Calculations on hexagonal AlGa₃B₄N₄P₄ [P6̄m2] with PET-OMAD-S+D3(BJ) (machine-learned potential) yield a stiffness matrix element C44 of 13.66 GPa.
With MACE-MPA-0 (machine-learned potential), we obtain for hexagonal Sc₂ZnSnO₆ [P6̄m2] an atomic volume of 13 Å^3/atom.
Calculations on hexagonal ScAl₃C₃ [P6₃/mmc] (+1% uniaxial strain along [0001]) with CHGNet 0.3.0 (machine-learned potential) yield a lowest zone-center optical phonon frequency (negative if imaginary) of -102.3 1/cm.
In the lab, Ce2O2S (P-3m1) shows a density of 6 g/cm³ (293 K) and a = 4.004, c = 6.872 Å (A-type rare earth oxide). Calculations on trigonal Ce₂O₂S [P3̄m1] with PBE yield a crystallographic density D_x of 6.205 g/cc, an avg. NN distance r_NN of 2.487 Å, a cell length a of 3.954 Å, a cell parameter along the c axis of 6.805 Å and a mean bond length between the Ce site and its 4 nearest neighbours of 2.368 Å.
Calculations on cubic Na₃BiSe₃ [P2₁3] (at 0.5 GPa) with r2SCAN yield an electron effective mass of 0.87 m_e.
With PBEsol, we obtain for rhombohedral CoNi [R3̄m] a crystallographic density D_x of 9.429 g/cc, an avg. NN distance r_NN of 2.440 Å, a cell length a of 2.440 Å, a cell parameter along the c axis of 12.05 Å and a minimum distance from Ni to any other atom of 2.440 Å.
Calculations on tetragonal ordered AlAs₀.₅P₀.₅ [P4̄m2] (-3% uniaxial strain along [001]) with LDA yield a strain energy E_s of 4.587 meV per atom and a uniaxial stress (tension positive) of -2.213 GPa.
Calculations on TiTaC2 [P4/mmm] with PW91 yield an atomic volume of 11 Å^3/atom.
Calculations on hexagonal Na₈CrO₆ [P6₃cm] with r2SCAN yield a maximum spin magnetic moment on a single atom of 1.860 μ_B.
Calculations on monoclinic Pt₂Ni₂SiGe₃ [Pm] (+3.38% shear strain between [001] and [010]) with MACE-MPA-0 (machine-learned potential) yield a strain energy E_s of 2.378 meV per atom and a shear stress of 1.500 GPa.
Calculations on BaSrZr2O6 [Pmm2] (-1.5% biaxial strain in the (001) plane) with PBEsol (remark: doubtful) yield a hole eff. mass (directional harmonic avg.) of 1.305 m_e.
Calculations on cubic perovskite barium titanium oxide (+1% uniaxial strain along [001]) with PBE yield a strain energy E_s of 0.844 meV per atom and a uniaxial stress (tension positive) of 2.116 GPa.
With HSE06@PBE, we obtain for GeSnO2 [P4mm] (on the lattice of CdSnO2) a calculated energy gap of 2.1 eV.
With PBEsol, we obtain for BaSrIrO4 [I4mm] a cell length a of 3.941 Å, a cell parameter along the c axis of 12.92 Å, a crystallographic density D_x of 7.962 g/cc, an avg. NN distance r_NN of 2.155 Å, a shortest Ba–neighbor distance in the first coordination shell of 2.521 Å and a distance from barium to the furthest atom in its first coordination sphere of 2.844 Å.
With WC, we obtain for orthorhombic Sr₂ScNbO₆ [Pmm2] an electron effective mass of 0.96 m_e.
With PBE, we obtain for YSc2InN4 [P2/m] (+1.5% shear strain between [100] and [010]) a calculated lowest direct bandgap of 0.766 eV.
With r2SCAN+D3(BJ), we obtain for trigonal ordered Sn₀.₁₂₅Si₀.₈₇₅C [P3m1] (-3% uniaxial strain along [0001]) a strain energy E_s of 17.15 meV per atom and a uniaxial stress (tension positive) of -16.94 GPa.
With GFN1-xTB (tight binding), we obtain for tetragonal Ti₂CN [P4/mmm] (-0.8% uniaxial strain along [100]) a strain energy E_s of 0.562 meV per atom and a uniaxial stress (tension positive) of -2.604 GPa.
With PBEsol, we obtain for rhombohedral In₆AlP₅As₂ [R3m] (-1.5% biaxial strain in the (0001) plane) an atomic volume of 25 Å^3/atom.
Calculations on orthorhombic CoPdSbAs [Pmm2] (-2.4% biaxial strain in the (001) plane) with PET-OMAD-S (machine-learned potential) yield a strain energy E_s of 9.950 meV per atom and a mean biaxial stress (tension positive) of -3.979 GPa.
Calculations on cubic ordered Si₀.₁₂₅Ge₀.₈₇₅ [P4̄3m] (-1.6% biaxial strain in the (111) plane) with Tersoff (force field) yield a lowest zone-center optical phonon frequency (negative if imaginary) of 156.6 1/cm.
With PBE+U, we obtain for tetragonal MgFeCo₄O₈ [I4̄m2] an atomic volume of 10 Å^3/atom.
With PBEsol, we obtain for rhombohedral BiAl₃O₆ [R3] a formation enthalpy of -2.6 eV per atom.
Calculations on NaAg4Sb2 [R-3m] (+3% uniaxial strain along [1-100], other dimensions held) with PBEsol yield a N(E) within ~0.2 eV of E_F of 0.295 states/eV per atom, a strain energy E_s of 5.799 meV per atom and a uniaxial stress (tension positive) of 2.788 GPa.